DFT results

formula  symmetry  method  calculated bandgap energy [eV]
Y2Ni2Sn  Immm  HSE12  0.00